Simulation summary

Calculations on a silver substitutional on silicon (Ag_Si) in 4H-SiC (4H, Si(h) site, neutral charge state, 3 unpaired electrons, defect concentration 1×10²⁰ cm⁻³, directionally averaged) with HSE06 (partly with r²SCAN force constants) + T-matrix and Boltzmann transport (remark: the same calculation in r2SCAN missed its lab check; leaves out scattering by the defect's spin or reorientation; from a small supercell, whose images affect the defect strongly) yield a κL (300 K, boundary MFP 20 nm) of 25.5 W/m-K, a κL (300 K, boundary MFP 100 nm) of 54.2 W/m-K and a κL (300 K, boundary MFP 1000 nm) of 87.7 W/m-K.